{"formula": "SrCuAs", "sg": "P6_3/mmc", "case": "temperature: 300, doping: 20", "xc": "r2SCAN", "complexity factor with 10²⁰ electrons per cm³ at 300 K": 4.5, "ratio of the best axis's peak power factor with electrons at 300 K to the worst axis's at that doping": 2.9, "complexity factor with 10²⁰ holes per cm³ at 300 K": 2.4, "ratio of the best axis's peak power factor with holes at 300 K to the worst axis's at that doping": 6.6, "two-signed Seebeck coefficient at 300 K [μV/K]": -53}